DFT (LDA) run on WSiC2 (P-4m2) finished: energy of formation = 0.44 eV/atom
DFT (LDA) run on triclinic SbAsP2 (P1) finished: computed band gap = 0.00 eV
DFT (r2SCAN) run on cubic KAgSnF6 (F-43m) finished: volume = 18.4 Å³/atom
TASK run on monoclinic potassium hexachlorostannate finished: mean electron mass = 1.11 m_e
GFN1-xTB (tight binding) run on tetragonal Al5PAs4 (I-4), -4.5% biaxial strain parallel to (001) (remark: without LO-TO splitting) finished: top optical phonon = 435 cm-1
EAM (force field) run on monoclinic Ni3Cu5 (Cm), +2.25% biaxial strain parallel to (001) finished: volume = 11.9 Å³/atom
DFT (LDA) run on tetragonal Al2O2Se (I4/mmm) finished: density of states within about 0.2 eV of the Fermi level = 0.134 states/eV per atom
PBE+D3(BJ) run on hexagonal zinc selenide (ZnSe) (P63/mmc) finished: density = 6.450 g/cm³, mean distance to the nearest neighbour = 2.649 Å, lattice constant a = 3.757 Å, lattice constant c = 6.079 Å, shortest distance from Zn to another atom = 2.649 Å; vs experiment: ZnSe (F-43m): density = 5.27 g/cm³ (300 K)
PBE+D3(BJ) run on rhombohedral InSbS3 (R3m) (remark: without LO-TO splitting) finished: top optical phonon = 289 cm-1
PET-MAD-S 1.6+D3(BJ) (machine-learned potential) run on trigonal Sn3S5Se (P3m1) finished: bulk modulus = 40 GPa
DFT (r2SCAN) run on corundum-type indium oxide finished: computed smallest direct gap = 1.808 eV; vs experiment: In2O3 (bixbyite, Ia-3): band gap = 2.9 eV (direct)
DFT-PBE run on monoclinic GaAl3P2As2 (Pm), +1% biaxial strain parallel to (001) finished: static permittivity = 12.0